First-principles data

- gaseous LuF3, name: lutetium trifluoride: ωB97M-V//ωB97X-D3(BJ) (remark: not checked against measurements) adiabatic ionization energy 12.51 eV, vertical electron affinity 0.86 eV, adiabatic electron affinity 1.12 eV, anion vertical detachment energy 1.31 eV
- gaseous SiH2(iPr-amd), name: (N,N'-diisopropylacetamidinato)dihydridosilicon: ωB97M-V//ωB97X-D3(BJ) (remark: not checked against measurements) adiabatic ionization energy 4.18 eV